| Compound | Symmetry | Case | Method | Remark | Result |
|---|---|---|---|---|---|
| aluminium nitride (AlN) | - | germanium–gallium complex (GeAl–GaAl), charge +1, atom: Ge with 4 N at 1.87 to 1.88 Å, part of the defect | r²SCAN | - | Bader charge of Ge (ground state) 2.03 e |
| single interstitial Ge atom in a-Ti$_{35}$Al$_{15}$N$_{50}$ | - | relaxed from the largest voids, site-averaged | r²SCAN | a learned potential made the glass | Bader charge of Ge (at rest) -0.91 e; Bader volume of Ge (at rest) 23.2 Å³; magnetic moment of Ge (at rest) 0 μB; distance from Ge to its nearest atom (at rest) 2.04 Å |
| single interstitial Ge atom in a-Ru$_{46}$W$_{28}$N$_{26}$ | - | relaxed from the largest voids, site-averaged | r²SCAN | a learned potential made the glass | Bader charge of Ge (at the easiest hop's saddle) 0.30 e; Bader volume of Ge (at the easiest hop's saddle) 14.5 Å³; magnetic moment of Ge (at the easiest hop's saddle) 0 μB; distance from Ge to its nearest atom (at the easiest hop's saddle) 2.24 Å |
| clean Ir(111) surface | - | Ge atom (bonded to 4 Cl, and to Ir of the surface) of intact adsorbed GeCl4, adsorbate coverage of 0.98 per nm² | r²SCAN on r²SCAN+rVV10 geometries | partly dissociated, with a bond stretched by over 18%; at best metastable, as a reacted form is lower | Bader charge of Ge (ground state) 1.30 e; Bader charge of Ge (with the core hole, counting its charge) 1.22 e; adsorbate's gain of Bader electrons with the core hole (which overstates the charge transfer) 0.89 |
| alpha-aluminum(III) oxide | R$\bar{3}$c, #167 | yttrium–germanium complex (YAl–GeAl), charge +1, atom: Ge with 6 O at 1.87 to 1.94 Å, part of the defect | r²SCAN | - | Bader charge of Ge (ground state) 2.52 e |